Relaxed structures from a DFT study of EtCOOH adsorbed on Si(111), with one H on each top Si atom

They can include metastable forms and reference structures, such as a clean host or a free molecule. Learned potentials proposed many of the starting structures, and made any amorphous part.

A slab (C3H24O2Si54), relaxed in r2SCAN+rVV10 with the first 27 atoms held:
83
Lattice="11.531 0 0 -5.7655 9.9862 0 0 0 31" pbc="T T F"
H 1.922 1.11 5
H 5.766 1.11 5
H 9.609 1.11 5
H 0 4.438 5
H 3.844 4.438 5
H 7.687 4.438 5
H -1.922 7.767 5
H 1.922 7.767 5
H 5.766 7.767 5
Si 1.922 1.11 6.496
Si 5.766 1.11 6.496
Si 9.609 1.11 6.496
Si 0 4.438 6.496
Si 3.844 4.438 6.496
Si 7.687 4.438 6.496
Si -1.922 7.767 6.496
Si 1.922 7.767 6.496
Si 5.766 7.767 6.496
Si 0 0 7.28
Si 3.844 0 7.28
Si 7.687 0 7.28
Si -1.922 3.329 7.28
Si 1.922 3.329 7.28
Si 5.766 3.329 7.28
Si -3.844 6.657 7.28
Si 0 6.657 7.28
Si 3.844 6.657 7.28
Si 3.845 0 9.633
Si 1.925 3.328 9.629
Si 5.765 3.328 9.629
Si 9.607 3.327 9.623
Si -3.844 6.659 9.629
Si 0.002 6.66 9.629
Si 3.844 6.657 9.629
Si -5.764 9.983 9.63
Si 1.921 9.984 9.63
Si -0.001 2.22 10.403
Si 3.846 2.218 10.423
Si 7.688 2.218 10.412
Si -1.92 5.544 10.404
Si 1.923 5.547 10.415
Si 5.767 5.547 10.414
Si -3.841 8.876 10.426
Si 0 8.877 10.426
Si 3.844 8.876 10.417
Si -0.004 2.219 12.748
Si -1.921 5.539 12.75
Si 3.851 2.218 12.778
Si 7.686 2.215 12.761
Si 1.924 5.549 12.767
Si 5.768 5.547 12.764
Si -3.843 8.875 12.783
Si 0.004 8.882 12.782
Si 3.844 8.876 12.769
Si 1.915 1.118 13.517
Si 9.611 1.111 13.523
Si 0.001 4.434 13.519
Si 3.846 4.44 13.529
Si 7.691 4.435 13.521
Si -1.915 7.752 13.518
Si 1.924 7.765 13.536
Si 5.763 7.763 13.534
Si 5.773 1.114 13.551
H 5.802 1.136 15.041
H 9.62 1.118 15.02
H 1.863 1.157 15.007
H -0.006 4.428 15.016
H 7.698 4.442 15.017
H 3.85 4.453 15.025
H -1.894 7.688 15.014
H 1.931 7.76 15.031
H 5.759 7.754 15.03
H -3.14 8.203 16.456
O 3.973 0.042 16.646
H 2.967 2.723 16.776
O -3.669 8.838 16.964
C -2.911 9.95 17.092
H 1.121 1.117 17.436
C 2.132 1.044 17.846
C 2.864 2.372 17.804
H 3.868 2.277 18.218
H 2.322 3.128 18.372
H 2.004 0.686 18.873

A slab (C3H24O2Si54), relaxed in r2SCAN+rVV10 with the first 27 atoms held:
83
Lattice="11.531 0 0 -5.7655 9.9862 0 0 0 31" pbc="T T F"
H 1.922 1.11 5
H 5.766 1.11 5
H 9.609 1.11 5
H 0 4.438 5
H 3.844 4.438 5
H 7.687 4.438 5
H -1.922 7.767 5
H 1.922 7.767 5
H 5.766 7.767 5
Si 1.922 1.11 6.496
Si 5.766 1.11 6.496
Si 9.609 1.11 6.496
Si 0 4.438 6.496
Si 3.844 4.438 6.496
Si 7.687 4.438 6.496
Si -1.922 7.767 6.496
Si 1.922 7.767 6.496
Si 5.766 7.767 6.496
Si 0 0 7.28
Si 3.844 0 7.28
Si 7.687 0 7.28
Si -1.922 3.329 7.28
Si 1.922 3.329 7.28
Si 5.766 3.329 7.28
Si -3.844 6.657 7.28
Si 0 6.657 7.28
Si 3.844 6.657 7.28
Si 0.001 0.001 9.628
Si 3.846 0.002 9.627
Si 7.686 0 9.626
Si -1.921 3.329 9.629
Si 1.923 3.329 9.629
Si 5.765 3.333 9.632
Si 0.002 6.658 9.628
Si 3.847 6.655 9.631
Si 7.685 6.656 9.631
Si 0.002 2.219 10.416
Si 3.845 2.22 10.417
Si 7.688 2.218 10.411
Si -1.921 5.549 10.412
Si 1.923 5.548 10.416
Si 5.767 5.548 10.437
Si -3.84 8.878 10.409
Si 0 8.877 10.415
Si 3.842 8.877 10.408
Si 0.002 2.219 12.767
Si 3.845 2.224 12.768
Si 7.688 2.212 12.76
Si -1.917 5.55 12.762
Si 1.927 5.546 12.766
Si 5.761 5.546 12.8
Si -3.838 8.88 12.757
Si 0.001 8.877 12.766
Si 3.84 8.878 12.756
Si 1.926 1.109 13.527
Si 5.765 1.11 13.53
Si 9.611 1.107 13.525
Si 0.003 4.439 13.527
Si 7.698 4.43 13.519
Si -1.92 7.768 13.528
Si 1.922 7.765 13.526
Si 5.768 7.782 13.514
Si 3.837 4.434 13.554
H 1.923 1.101 15.023
H 5.772 1.11 15.025
H 9.608 1.101 15.021
H -0.002 4.441 15.023
H 3.808 4.421 15.044
H 7.731 4.382 15.016
H -1.922 7.768 15.023
H 1.922 7.769 15.021
H 5.763 7.848 15.003
H 7.868 5.678 16.51
O 5.606 5.564 16.74
H 3.926 7.917 16.756
O 7.633 6.497 16.975
C 6.29 6.48 17.125
H 6.292 8.578 17.366
C 5.795 7.717 17.821
C 4.283 7.844 17.784
H 3.809 6.972 18.233
H 3.96 8.734 18.322
H 6.17 7.674 18.849

A slab (C3H24O2Si54), relaxed in r2SCAN+rVV10 with the first 27 atoms held:
83
Lattice="11.531 0 0 -5.7655 9.9862 0 0 0 31" pbc="T T F"
H 1.922 1.11 5
H 5.766 1.11 5
H 9.609 1.11 5
H 0 4.438 5
H 3.844 4.438 5
H 7.687 4.438 5
H -1.922 7.767 5
H 1.922 7.767 5
H 5.766 7.767 5
Si 1.922 1.11 6.496
Si 5.766 1.11 6.496
Si 9.609 1.11 6.496
Si 0 4.438 6.496
Si 3.844 4.438 6.496
Si 7.687 4.438 6.496
Si -1.922 7.767 6.496
Si 1.922 7.767 6.496
Si 5.766 7.767 6.496
Si 0 0 7.28
Si 3.844 0 7.28
Si 7.687 0 7.28
Si -1.922 3.329 7.28
Si 1.922 3.329 7.28
Si 5.766 3.329 7.28
Si -3.844 6.657 7.28
Si 0 6.657 7.28
Si 3.844 6.657 7.28
Si 0.001 0 9.629
Si 3.843 0.002 9.63
Si 7.689 0.002 9.629
Si -1.922 3.328 9.629
Si 1.924 3.328 9.629
Si 5.767 3.329 9.633
Si -0.002 6.657 9.623
Si 3.848 6.657 9.63
Si 7.686 6.657 9.63
Si 0.001 2.219 10.413
Si 3.846 2.221 10.425
Si 7.689 2.22 10.424
Si -1.92 5.548 10.412
Si 1.921 5.55 10.404
Si 5.767 5.546 10.428
Si -3.843 8.876 10.418
Si 0.001 8.874 10.405
Si 3.845 8.876 10.415
Si 0.003 2.22 12.763
Si 3.844 2.218 12.782
Si 7.693 2.224 12.779
Si -1.924 5.547 12.76
Si 5.774 5.545 12.785
Si 1.917 5.552 12.75
Si -3.843 8.875 12.77
Si 0 8.872 12.751
Si 3.848 8.875 12.766
Si 1.92 1.107 13.534
Si 5.772 1.099 13.519
Si 9.616 1.107 13.527
Si 0.001 4.44 13.52
Si 3.835 4.448 13.519
Si -1.917 7.765 13.524
Si 1.922 7.768 13.52
Si 5.767 7.767 13.537
Si 7.699 4.44 13.551
H 5.777 1.04 15.01
H 1.911 1.109 15.03
H 9.632 1.103 15.023
H 0.01 4.443 15.017
H 3.787 4.49 15.014
H 7.736 4.452 15.041
H -1.907 7.767 15.02
H 1.914 7.765 15.017
H 5.766 7.777 15.032
H 3.62 3.131 16.499
O 5.862 3.494 16.647
H 7.764 1.343 16.706
O 3.952 2.369 17
C 5.29 2.535 17.104
H 5.508 0.467 17.477
C 7.449 1.424 17.747
C 5.934 1.402 17.851
H 7.852 2.359 18.136
H 7.883 0.594 18.303
H 5.603 1.478 18.893

A slab (C3H24O2Si54), relaxed in r2SCAN+rVV10 with the first 27 atoms held:
83
Lattice="11.531 0 0 -5.7655 9.9862 0 0 0 31" pbc="T T F"
H 1.922 1.11 5
H 5.766 1.11 5
H 9.609 1.11 5
H 0 4.438 5
H 3.844 4.438 5
H 7.687 4.438 5
H -1.922 7.767 5
H 1.922 7.767 5
H 5.766 7.767 5
Si 1.922 1.11 6.496
Si 5.766 1.11 6.496
Si 9.609 1.11 6.496
Si 0 4.438 6.496
Si 3.844 4.438 6.496
Si 7.687 4.438 6.496
Si -1.922 7.767 6.496
Si 1.922 7.767 6.496
Si 5.766 7.767 6.496
Si 0 0 7.28
Si 3.844 0 7.28
Si 7.687 0 7.28
Si -1.922 3.329 7.28
Si 1.922 3.329 7.28
Si 5.766 3.329 7.28
Si -3.844 6.657 7.28
Si 0 6.657 7.28
Si 3.844 6.657 7.28
Si -0.001 0.003 9.623
Si 3.846 0 9.63
Si 7.686 0 9.63
Si -1.922 3.33 9.629
Si 1.922 3.33 9.63
Si 5.765 3.329 9.629
Si -3.843 6.656 9.629
Si 0 6.657 9.632
Si 3.842 6.655 9.63
Si 0 2.22 10.414
Si 3.844 2.219 10.417
Si 7.688 2.22 10.415
Si -1.921 5.547 10.423
Si 1.921 5.547 10.423
Si 5.766 5.548 10.416
Si -3.846 8.879 10.402
Si 0.002 8.875 10.425
Si 3.846 8.877 10.407
Si -3.849 8.882 12.746
Si 0.001 2.224 12.764
Si 3.844 2.22 12.769
Si 7.688 2.22 12.766
Si -1.918 5.545 12.778
Si 1.918 5.541 12.778
Si 5.766 5.546 12.768
Si -0.001 8.879 12.783
Si 3.849 8.88 12.755
Si 1.92 1.108 13.523
Si 5.767 1.115 13.536
Si 9.612 1.11 13.524
Si 3.846 4.438 13.535
Si 7.687 4.437 13.532
Si -1.936 7.771 13.513
Si 1.933 7.766 13.517
Si 5.769 7.768 13.521
Si -0.001 4.433 13.551
H 1.92 1.095 15.02
H 5.77 1.123 15.031
H 9.61 1.101 15.02
H -0.001 4.407 15.041
H 3.851 4.436 15.03
H 7.681 4.43 15.027
H -1.996 7.799 15.002
H 1.989 7.769 15.015
H 5.775 7.777 15.018
H 0.928 8.534 16.491
O -0.137 6.537 16.735
H -3.002 6.286 16.802
O 0.112 8.756 16.968
C -0.565 7.596 17.125
H -2.364 8.671 17.366
C -2.755 6.578 17.824
C -1.873 7.812 17.832
H -2.248 5.734 18.291
H -3.685 6.768 18.36
H -1.635 8.132 18.852
